hexagonal MoReTe4 [P-6m2], pressure: 8 GPa by rev-vdW-DF2 => unit cell dimension a 3.421 Å, cell length c 13.13 Å, crystallographic density D_x 9.892 g/cm^3, mean nearest-neighbor separation 2.697 Å, shortest Mo–neighbor distance in the first coordination shell 2.700 Å, d_max from Mo to its first coordination shell 2.700 Å
monoclinic Ag3PO4 [C2/c], +2% biaxial strain parallel to (010), zero out-of-plane strain by DFT (LDA) => CBM effective mass 0.57 m_e